According to DFT (PBE), a sheet of HfTaSe4 (under -3% of biaxial strain in its plane) has an a-axis lattice constant of 3.510 Å, a unit cell dimension b of 6.106 Å and a distance between the outermost atomic planes of 3.349 Å. Experiment gives MoSi2 (P6222) a = 4.596, c = 6.55 Å (CrSi2 type, hexagonal, 300 K) and a density of 6.29 g/cm³ (C40, hexagonal, X-ray). According to DFT (PBEsol), C40 moly disilicide has an a-axis lattice constant of 4.573 Å, a lattice parameter c of 6.563 Å, a ρ_calc of 6.377 g/cm3, an average nearest-neighbor distance of 2.550 Å and a min. internuclear distance of 2.545 Å. At the DFT (PBEsol) level, Si₄CGe₃ (space group R3m) shows an electronic density of states near the Fermi level (within about 0.4 eV) of 0.120 states/eV per atom. According to PET-OMat-S (machine-learned potential), L11 NiCu(101̄0) (6.4 Å film) has a γ_surf of 2.1 J m⁻².